DFT results

monoclinic HfO2 (P21/c), Si on Hf's site next to a vacancy of Hf, charge -4, C1 symmetry by RPBE at r2SCAN's lattice → mean distance from Si to 2 O neighbours (for the defect's Si) 1.589 Å